Computed values

Compound; Space group; Functional; Calculated least direct gap [eV]; Calculated band gap with spin-orbit coupling [eV]
orthorhombic HgAg₂SiSe₂S₂; Pmn2₁; HSE06 hybrid DFT; 1.12; 1.12